| Formula | Space group | System | Theory | Remark | Result |
|---|---|---|---|---|---|
| CdCa3F4Cl4 | Pm, #6 | - | r2SCAN+D3(BJ) | doubtful | hole mass (harmonic mean over directions) 2.184 m_e |
| Ge2N2O | Cmc21 | +1% uniaxial strain along [010] | DFT (r2SCAN) | - | longest distance from N to its first shell of neighbours 1.835 Å; mean transverse strain -0.143 % |
| Nb2TiC2 | Immm, #71 | - | hybrid DFT (HSE06) | - | theoretical band gap 0.0 eV |
| Ga2Se2Te | I41md, #109 | (100) in-plane biaxial strain of +1.5% | B1WC | - | theoretical smallest direct gap 2.482 eV |
| MgFePt2 | P4/mmm | +1% biaxial strain in the (001) plane | EAM (force field) | doubtful: it relaxed to a cell whose proportions differ from the given one's by over 8% | energy relative to the unstrained cell 1.395 meV/atom; mean in-plane stress, positive in tension 1.446 GPa |
| HfTe | I41md, #109 | under +2.25% shear between [110] and [001] | DFT (r2SCAN) | - | energy relative to the unstrained cell 1.608 meV/atom; shear stress 1.080 GPa |
| HfZrMn4 | F-43m | +1% uniaxial strain along [110] | TM | - | net moment 0.5 μB/atom |
| Heusler SnFe2Ti | Fm-3m, #225 | under +1.8% shear between [001] and [110] | DFT (LDA) | - | lowest optical phonon at the zone centre (negative if imaginary) 236.2 cm⁻¹ |
| In4GeS3 | I4/mmm, #139 | +1% [100] uniaxial strain | DFT (LDA) | - | density of states within about 0.2 eV of the Fermi level 0.256 states/eV per atom |
| CaH4O2BrCl | Cm, #8 | - | AM05 | - | mean electronic relative permittivity 2.418; long-wavelength refractive index (mean over directions) 1.555; lowest optical phonon at the zone centre (negative if imaginary) 41.27 cm⁻¹ |
| AlIrHfCa | F-43m, #216 | - | DFT (r2SCAN) | - | volume 18 Å³/atom |
| CdLiPTe4 | I-4, #82 | -0.8% [110] uniaxial strain | hybrid DFT (HSE06) | - | volume 34 Å³/atom |
| Y2IrCuC | P4/mmm | - | MS0 | - | energy of formation -0.4 eV/atom |
| GaIn4AsSb4 | Imm2, #44 | - | HISS+SOC | - | theoretical band gap 0.2 eV |
| Ta2W3C5 | P-6m2, #187 | - | SevenNet-0 (machine-learned potential) | - | lowest optical phonon at the zone centre (negative if imaginary) 53.79 cm⁻¹ |
| Al7As2Sb5 | R3m | - | DFT (r2SCAN) | - | mean electron mass 0.14 m_e |